At the r2SCAN level, a Zn atom (bonded to 4 O; 3.59 Å from the defect) (the higher in shift of 2 such) at an O vacancy holding one H (charge +1; as H on metal; the missing O was bonded to 2 In and 2 Zn; nearest metals Zn at 2.0 Å, Zn at 2.0 Å, In at 2.2 Å, In at 2.9 Å and Zn at 3.2 Å) in a-In-Zn-O (cation ratio In:Zn = 1:5) (remark: not checked against measurements; a learned potential made the glass; without the cell's charged background, about 0.2 eV higher per unit of positive charge; with the core hole its sign may differ) shows a Zn 1s binding energy shift in the initial-state approximation, relative to the Zn mean in the pristine film of 0.23 eV and an initial-state contribution to the Zn 1s binding energy shift, referenced to the same atom with no defect present of 0.04 eV.
At the HSE06 on r2SCAN geometries level, a Ga atom (bonded to 5 O at 1.86 to 2.18 Å) in a-In-Ga-O (cation ratio In:Ga = 2:1) (quenched structure 3, no defects) (remark: such values missed their lab check; a learned potential made the glass) shows a ⁷¹Ga quadrupole coupling C_Q (eQV_zz/h) of 15.9 MHz.
At the HSE06 on r2SCAN+rVV10 geometries level, the polar Pca2₁ phase of Hf0.5Zr0.5O2 with 18.8 cat.% Ho and compensating vacancies on 4.69% of O sites (cell and ions relaxed to zero stress, single Hf13Zr13Ho6O61 SQS cell) (remark: not checked against measurements; the polar phase is strongly distorted; a more distorted form of the stress-free polar phase is lower; 4f levels left out) shows a calculated energy gap (counting any defect levels) of 5.29 eV.
At the PBE0-D3(BJ)/SMD//B3LYP-D4 level, Ge–O bond cleavage in Ge(OGeH3)2(OH)-OGeH3 (a cluster model of GeO2) by HF in aqueous solution (extra explicit waters: 3, etchant: 1 M, mechanism: associative) (remark: this method missed its lab check) shows an overall free-energy barrier ΔG‡ (25 °C, largest climb from the reactants or any earlier minimum) of 46.9 kJ mol⁻¹ and a log10 of the per-bond transition state theory rate in s⁻¹ at 25 °C in 1 M etchant of 4.6.
According to HSE06 on r2SCAN+rVV10 geometries, a bilayer of GaSe-type Ga2SSe (S-Ga-Ga-Se from the bottom) on ZrS2 in AbC BccB stacking (anion positions in capital letters, lowest plane first, strained to remove the lattice mismatch) (remark: not checked against measurements) has a VB maximum position w.r.t. the vacuum above the slab (at 0.17 of the Γ→K segment) of -6.354 eV, a wavefunction weight on layer 1 from the bottom at the valence band edge Ev of 9 %, a wavefunction weight on layer 2 from the bottom at the valence band edge Ev of 91 %, an EC(M) − E_vac,top of -4.897 eV, a layer-resolved CBM weight (layer 1, numbered bottom to top) of 99 % and a layer-resolved CBM weight (layer 2, numbered bottom to top) of 1 %.
At the r2SCAN with half a core hole level, an O atom (neighbours Ga at 1.82 Å (which has 4 O), Ga at 1.91 Å (4 O), Ga at 2.06 Å (6 O); 2.67 Å from the defect) at an O vacancy (charge 0; the missing O was bonded to 3 Ga; nearest metals Ga at 1.6 Å, Ga at 1.6 Å, Ga at 2.3 Å, Ga at 3.3 Å and Ga at 3.7 Å) in a-Ga-Zn-O (cation ratio Ga:Zn = 5:1) (spectral broadening 1 eV, measured ZnO peak used as the energy calibration standard) (remark: not checked against measurements; a learned potential made the glass) shows an absolute height of the 1st of 3 peaks in the oxygen K-edge absorption spectrum of 0.72 Mb, an absolute height of the 2nd of 3 peaks in the oxygen K-edge absorption spectrum of 1.50 Mb and an O K-edge XANES intensity at the top of peak 3 of 3 (as a cross section) of 0.83 Mb.
According to r2SCAN, an O atom (bonded to 1 In and 2 Ga; 2.84 Å from the defect) at interstitial H (charge -1; as a hydroxyl; nearest metals Ga at 2.3 Å, Ga at 2.4 Å, In at 2.7 Å, In at 2.8 Å and In at 3.0 Å) in amorphous indium gallium zinc oxide with an atomic ratio of In:Ga:Zn = 2:3:1 (remark: not checked against measurements; a learned potential made the glass; metals trap two of the electrons, and in HSE06 such forms are almost never as stable as charge +1; includes a lasting rearrangement of the glass; without the cell's charged background, about 0.2 eV higher per unit of positive charge; with the core hole its sign may differ) has an O 1s binding energy shift in the initial-state approximation, relative to the O mean in the pristine film of 0.61 eV and an initial-state contribution to the O 1s binding energy shift, referenced to the same atom with no defect present of 0.26 eV.
According to r2SCAN, gallium substituting for silicon near the interface of amorphous SiO2 on amorphous InGaZnO4 (within a-SiO2, 0.1 Å beyond interface 1, first shell of 4 O) (remark: one site in one model; shallow levels aren't counted) has a stable defect charge at EF − EV = 0, with EV that of a-InGaZnO4 of 0.00 e and a stable charge q with the Fermi energy at the amorphous InGaZnO4 conduction-band edge of -1 e.